DFT results

[GFN1-xTB (tight binding)] monoclinic Pb6SSe2Te3 (C2), +1.6% biaxial strain parallel to (100): V/N = 27.7 A^3/atom
[PBEsol] orthorhombic GeSi9 (Imm2): theoretical Eg = 0.41 eV
[HSEsol] InGa3As2Sb2 (P3m1), +0.8% biaxial strain in the (0001) plane: theoretical Eg = 0.00 eV
[PBE+rVV10L] simple cubic germanium: elastic tensor component C44 = 10.67 GPa, Poisson's ratio (Voigt–Reuss–Hill average) = 0.351, longitudinal wave velocity of the polycrystalline aggregate = 4.127 km/s, vt (polycrystal) = 1.975 km/s, θD from the mean sound velocity = 244.2 K [observed: Ge (Fd-3m): longitudinal speed of sound 5.5 km/s (single crystal), Debye temperature 374 K (pure); Ge (cubic, Fd-3m): Poisson's ratio 0.278, transverse speed of sound 3.2 km/s]